orthorhombic ordered Y2Al0.5In0.5N3 (#59) (periodic 2/2 multilayer) was studied in PBE, where its average distance d_avg from Al to the 6 nearest atoms equals 2.294 angstrom.
Within r2SCAN, orthorhombic ordered Al0.25In0.25Ga0.5Sb (#17) (periodic 2/2 multilayer) is found to have an average distance d_avg from Al to the 6 nearest atoms of 2.949 angstrom.